Simulation summary

## PtAl2 in Fm-3m, #225, Fe_Pt defect
PBEsol on r2SCAN geometries results
remark: not checked against measurements
dissolution energy of Fe with elemental bulk Fe and Pt as reference states: 2.59 eV